{"formula": "Ru(CO)4* dissociation to Ru(CO)3* + CO* on CO-precovered Ru(0001) (7.9 CO nm⁻²)", "case": "1.02 nm² cell", "xc": "r2SCAN+rVV10//rev-vdW-DF2", "remark": "the same calculation in rev-vdW-DF2 missed its lab check on clean surfaces' barriers; only an estimate, as no saddle converged; the clean surface's value is doubtful", "ΔE_a,app (covered − clean), with gas-phase reference states [eV]": 0.83}
{"formula": "the reaction Rh(EtCp)(cod)* → Rh(cod)* + (EtCp)* on Rh(211) precovered with 7.3 CO per nm²", "case": "1.78 nm² cell, cod: 1,5-cyclooctadiene", "xc": "r2SCAN+rVV10//rev-vdW-DF2", "remark": "the same calculation in rev-vdW-DF2 missed its lab check on clean surfaces' barriers; the clean surface was searched harder than the layer; the slab's lower magnetic state isn't used", "ΔE_a,app (covered − clean), with gas-phase reference states [eV]": 1.39}
{"formula": "SiH2I2(a) → SiHI2(a) + H(a) on Si-terminated t-WSi2(112) predosed to a coverage of 12.9 O atoms/nm²", "case": "1.24 nm² cell", "xc": "rev-vdW-DF2", "remark": "this method missed its lab check on clean surfaces' barriers; the surface itself rearranges; may include a further rebuilding of the surface; it binds differently on the clean surface", "ΔE_a,app (covered − clean), with gas-phase reference states [eV]": 0.92}
{"formula": "dissociation of adsorbed Ir(CH2CHCH2)3 into adsorbed Ir(CH2CHCH2)2(CH2CCH2) and H on O-precovered Ir(211) (7.7 O atoms per nm²)", "case": "1.82 nm² cell", "xc": "optB88-vdW//rev-vdW-DF2", "remark": "the same calculation in rev-vdW-DF2 missed its lab check on clean surfaces' barriers; it binds differently on the clean surface", "ΔE_a,app (covered − clean), with gas-phase reference states [eV]": 3.31}
{"formula": "MoOF4(ads) → MoF4(ads) + O(ads) on Mo(110) at a CO precoverage of 10.7 nm⁻²", "case": "1.12 nm² cell", "xc": "RPBE//rev-vdW-DF2", "remark": "the barrier may be far too high, as the path may not begin at the reactant's lowest pose; the saddle has no imaginary mode on a rigid slab; it binds differently on the clean surface", "ΔE_a,app (covered − clean), with gas-phase reference states [eV]": 3.77}
{"formula": "decomposition of SiH2Cl2* to SiHCl2* + H* over silicon-terminated Mo3Si(110) with preadsorbed bromine (7.4 atoms/nm²)", "case": "1.35 nm² cell", "xc": "rev-vdW-DF2", "remark": "this method missed its lab check on clean surfaces' barriers; the saddle has no imaginary mode on a rigid slab; the layer rearranges into a higher form than its reference, and a lower one may exist; it binds differently on the clean surface", "ΔE_a,app (covered − clean), with gas-phase reference states [eV]": 2.18}
{"formula": "elementary step SiH2I2* → SiH2I* + I* on the Co/Si-terminated CoSi(100) surface precovered by 3.2 Me-amd nm⁻²", "case": "1.56 nm² cell, Me-amd: N,N'-dimethylacetamidinate", "xc": "RPBE//rev-vdW-DF2", "remark": "the layer has a lower arrangement that the search missed; the saddle has no imaginary mode on a rigid slab; the saddle is mainly another motion than the bond's breaking; it binds differently on the clean surface; the clean surface's cell may differ in width", "ΔE_a,app (covered − clean), with gas-phase reference states [eV]": 2.93}
{"formula": "reaction Cu(hfac)(vtms)* → Cu(CF3C(O)CC(CF3)O)(vtms)* + H* on Al-terminated θ-CuAl2(001) precovered with 15.9 Al per nm²", "case": "1.83 nm² cell, hfac: hexafluoroacetylacetonate, vtms: vinyltrimethylsilane, SiC5H12", "xc": "optB88-vdW//rev-vdW-DF2", "remark": "the same calculation in rev-vdW-DF2 missed its lab check on clean surfaces' barriers; the barrier may be far too high, as the path may not begin at the reactant's lowest pose; the clean surface was searched harder than the layer", "ΔE_a,app (covered − clean), with gas-phase reference states [eV]": 1.25}